First-principles data

| Compound | Space group | Method | Result |
|---|---|---|---|
| NiY8 | P-62m | r2SCAN meta-GGA | NN Y–Ni separation 2.83 Å; dNN(Y–Y) 3.39 Å |
| C8H20N2O10 | P2_1/c | r²SCAN+rVV10 | NN H–O separation 0.98 Å; NN H–N separation 1.04 Å; NN C–H separation 1.09 Å; NN C–O separation 1.23 Å |
| Ba2Sr2Pt | C2/m | r²SCAN+rVV10 | NN Sr–Pt separation 2.98 Å; NN Ba–Pt separation 3.03 Å |
| CaLaF5 | C2/c | r2SCAN meta-GGA | NN Ca–F separation 2.35 Å; NN La–F separation 2.36 Å |
| PbInSbBr6 | P-31c | r²SCAN+rVV10 | NN Sb–Br separation 2.82 Å; NN Pb–Br separation 3.03 Å; NN In–Br separation 3.20 Å |
| Y4P2Se | R-3m | r²SCAN+rVV10 | NN Y–P separation 2.76 Å; NN Y–Se separation 2.93 Å |
| IrSmGe2 | Immm | r2SCAN meta-GGA | NN Ir–Ge separation 2.46 Å; dNN(Ge–Ge) 2.49 Å; NN Sm–Ge separation 2.98 Å; NN Sm–Ir separation 3.20 Å |
| Nb25S48 | Cm | r2SCAN meta-GGA | NN Nb–S separation 2.38 Å |
| BiHgSb | P2_1/m | r²SCAN+rVV10 | dNN(Sb–Sb) 2.89 Å; NN Bi–Sb separation 2.96 Å; NN Hg–Sb separation 3.41 Å |
| C26H18Cl6FeN10S2 | P-1 | r²SCAN+rVV10 | NN C–H separation 1.08 Å; NN C–N separation 1.18 Å; dNN(N–N) 1.31 Å; NN C–S separation 1.63 Å; NN C–Cl separation 1.77 Å; NN Fe–N separation 1.91 Å |
| Ta4CuS8 | F-43m | r2SCAN meta-GGA | NN Cu–S separation 2.25 Å; NN Ta–S separation 2.42 Å |
| Ti2FeCo | Fm-3m | r2SCAN meta-GGA | NN Ti–Co separation 2.58 Å; NN Ti–Fe separation 2.58 Å |
| CuPtSr2 | Amm2 | r2SCAN meta-GGA | NN Pt–Cu separation 2.57 Å; NN Sr–Cu separation 3.10 Å; NN Sr–Pt separation 3.15 Å |
| CoMgCl4 | P2/m | r²SCAN+U+rVV10 | NN Co–Cl separation 2.46 Å; NN Mg–Cl separation 2.49 Å |
| TaCs6P4 | P6_3mc | r²SCAN+rVV10 | NN Ta–P separation 2.38 Å; NN Cs–P separation 3.51 Å |
| InTi2B2 | Cmmm | r2SCAN meta-GGA | dNN(B–B) 1.72 Å; NN Ti–B separation 2.29 Å; NN In–B separation 2.77 Å |
| CuCeBaSe2S | Cmcm | r²SCAN+rVV10 | NN Cu–S separation 2.46 Å; NN Cu–Se separation 2.46 Å; NN Ce–S separation 2.81 Å; NN Ba–S separation 3.18 Å |
| CaSbCl6 | C2/m | r²SCAN+rVV10 | NN Sb–Cl separation 2.51 Å; NN Ca–Cl separation 2.72 Å |
| MoK6P4 | P6_3mc | r²SCAN+rVV10 | NN Mo–P separation 2.30 Å; NN K–P separation 3.22 Å |
| Sc2Ir2O7 | Fd-3m | r2SCAN meta-GGA | NN Ir–O separation 1.98 Å; NN Sc–O separation 2.13 Å |
| RhRuScY | P4mm | r2SCAN meta-GGA | NN Sc–Ru separation 2.78 Å; NN Sc–Rh separation 2.82 Å; NN Y–Ru separation 2.91 Å |
| CoReO4 | Cmmm | r²SCAN+U | NN Re–O separation 1.82 Å; NN Co–O separation 2.04 Å |
| C16H14N2OS2 | C2 | r²SCAN+rVV10 | NN C–H separation 1.08 Å; NN C–N separation 1.16 Å; NN C–O separation 1.22 Å; dNN(C–C) 1.38 Å; NN C–S separation 1.73 Å |
| CsIn2PuBr6 | P1 | r²SCAN+U | NN Pu–Br separation 2.86 Å; NN In–Br separation 3.03 Å; NN Cs–Br separation 3.54 Å |